Formula & Space group & System & expt. & Functional & Remark & Result \\
\hline
CdHgS2 & P3m1 & at 2 GPa & - & DFT-PBEsol & - & wavenumber of the lowest-lying optical phonon at the Brillouin zone centre (negative if imaginary) 26.47 cm-1 \\
cubic diamond (C) & - & uniaxial strain ∥ [001]: +0.8% & unstrained C (diamond, Fd-3m): thermal conductivity = 2000 W/(m K) (293 K), thermal conductivity = 2100 W/(m K) (typical value), thermal conductivity = 2000 W/(m K) (type I) & DFT-PBEsol & - & wavenumber of the lowest-lying optical phonon at the Brillouin zone centre (negative if imaginary) 1299 cm-1; mean phonon thermal conductivity κ$_{ph}$ at a temperature of 300 K 2303 W/m-K; in-plane (⊥ c) lattice thermal conductivity at 300 K 2306 W/m-K; lattice thermal conductivity in the c direction at 300 K 2298 W/m-K; average lattice thermal conductivity of the isotopically pure crystal at 300 K 3182 W/m-K \\
Ag$_2$BC$_2$ & I4/mmm & - & - & MACE-MPA-0 (machine-learned potential) & doubtful: it relaxed to a cell whose proportions differ from the given one's by over 8% & wavenumber of the lowest-lying optical phonon at the Brillouin zone centre (negative if imaginary) 58.05 cm-1 \\
W$_2$Ta & P$\bar{3}$m1 & - & - & DFT-PBE & - & wavenumber of the lowest-lying optical phonon at the Brillouin zone centre (negative if imaginary) 148.6 cm-1 \\